Computed values

RPBE run on MgZn2-type HfMn2 finished: spin magnetic moment μS on the hafnium atom = 0.03 Bohr magnetons, spin magnetic moment μS on the manganese atom = 1.55 Bohr magnetons
HSE06+D3 run on CsCl-type HfCo finished: spin magnetic moment μS on the hafnium atom = 0.29 Bohr magnetons, spin magnetic moment μS on the cobalt atom = 1.69 Bohr magnetons